Calculated properties

* monoclinic In4Al3P5As2 (space group Cm, no. 8): PBEsol lattice parameter a 7.053 Å, unit-cell parameter b 4.072 Å, length of lattice vector c 23.42 Å
* orthorhombic CoNi3Si8 (space group Pmmm, no. 47): PBE electronic density of states near the Fermi level (within about 0.4 eV) 0.209 states/eV per atom
* (001)-oriented FeSi-type RuSi surface, 9.4 Å film: PBEsol average nearest-neighbor distance 2.406 Å, film thickness (nucleus to nucleus) 7.761 Å, shortest interatomic distance d_min 2.385 Å
* (001)-oriented monoclinic Co3Pd2 surface (space group C2/m, no. 12), 4.1 Å film: PBEsol electronic density of states near the Fermi level (within about 0.2 eV) 1.353 states/eV per atom, spin polarization near the Fermi level -78.10 %, maximum local spin moment 1.943 μ_B
* triclinic GeSi5 (space group P-1, no. 2), Sb dopant on a Ge site (Sb_Ge), 1 in 4: PBE+rVV10L (remark: doubtful: it includes the strain energy of another functional's geometry) substitution energy 0.91 eV
* MnPtAs (space group F-43m), (110) surface, 10.5 Å film: PBE magnetization M 1.33 μB/atom
* (11-20)-oriented 2H-CuInO2 surface, 8.4 Å film: PBE surface formation energy 0.81 J/m2
* (010)-oriented monoclinic TaNSe surface (space group P21/c, no. 14), 8.6 Å film: PBEsol E_vac − E_CBM 5.87 eV
* Al3InP3As (space group Amm2): GFN1-xTB (tight binding) ΔH_mix relative to In4P3As (Amm2) and Al4P3As (Amm2) -140.5 meV atom⁻¹
* monoclinic Pd2Pt2GeSi3 (space group Pm, no. 6), neutral Pt monovacancy (V_Pt) (next to 2 Ge, 4 Pd and 4 Si), 32-atom cell: PBE electronic density of states near the Fermi level (within about 0.4 eV) 0.281 states/eV per atom
* NaAg2 (space group P6/mmm): optB86b-vdW electronic density of states near the Fermi level (within about 0.4 eV) 0.266 states/eV per atom
* cubic YNbMo4 (space group F-43m, no. 216), neutral Y-on-Nb antisite (Y_Nb), 24-atom cell: PBEsol mean outward NN displacement Δr around the defect 0.034 Å, largest displacement magnitude among host-lattice atoms 0.046 Å
* tetragonal KNaGa3 (space group I4/mmm, no. 139): LDA (remark: doubtful: the cell and its end members may not have kept one structure) ΔH_mix relative to K2Ga3 (I4/mmm) and Na2Ga3 (I4/mmm) 9.094 meV atom⁻¹
* (010)-oriented monoclinic SnPbSi3CGe4 surface (space group Cm, no. 8), 7.8 Å film: PW91 (remark: doubtful: it includes the strain energy of another functional's geometry) surface formation energy 0.60 J/m2
* (100)-oriented monoclinic ordered Mg0.6Zn0.4O surface (space group C2/m, no. 12), 17.3 Å film: PBEsol E_vac − E_CBM 3.94 eV
* (11-20)-oriented hexagonal NaBeAs surface (space group P63/mmc, no. 194), 9.6 Å film: PBE valence band maximum below the vacuum level 4.42 eV
* Ni2Cu (space group P-3m1), (11-20) surface, 6.3 Å film: LDA (remark: doubtful: it includes the strain energy of another functional's geometry) surface formation energy 3.08 J/m2
* (100)-oriented monoclinic Pt5PdSi3 surface (space group C2, no. 5), 18.4 Å film: PET-OMat-S (machine-learned potential) surface formation energy 1.28 J/m2
* (110)-oriented B3 AlP surface, 17.5 Å film: PBE average nearest-neighbor distance 2.365 Å, film thickness (nucleus to nucleus) 15.94 Å, shortest interatomic distance d_min 2.331 Å
* CaSi, (001) thin film, about 8 Å thick: PBE electronic density of states near the Fermi level (within about 0.2 eV) 0.494 states/eV per atom
* tetragonal MnRh2O4 (space group I41/amd, no. 141), Fe dopant on a Mn site (Fe_Mn), 1 in 4: r2SCAN M_tot per cell 1 μ_B, maximum local spin moment 4.376 μ_B
* (11-20)-oriented hexagonal Ca3S2Se surface (space group P-6m2, no. 187), 8.0 Å film: r2SCAN surface formation energy 0.85 J/m2
* (110)-oriented δ-TiH2 surface, 13.9 Å film: PBEsol electronic density of states near the Fermi level (within about 0.2 eV) 0.542 states/eV per atom
* SrAl4 (space group I4/mmm): optB88-vdW electronic density of states near the Fermi level (within about 0.4 eV) 0.279 states/eV per atom